Computed values

formula & system & method & remark & Bader charge of Hf (ground state) [e] & Bader charge of Hf (with the core hole, counting its charge) [e] & range of the initial-state Hf 4f7/2 shifts over the like atoms (highest less lowest) [eV] \\
\hline
aminated m-HfO2(001) with 3.8 bridging NH2/nm² and 3.8 bridging OH/nm² & surface Hf atom (bonded to 5 O and N, and to O of the adsorbate; 1.2 Å below the adsorbate-free surface's top heavy atom; one of 2 alike) beside reacted HCOOH (split into CHO2 (on Hf) and H (on N)), coverage 0.95 per nm² & r2SCAN on r2SCAN+rVV10 geometries & the surface is metastable, as it has a lower form; other products may be lower & 2.62 & 2.76 & 0.20 \\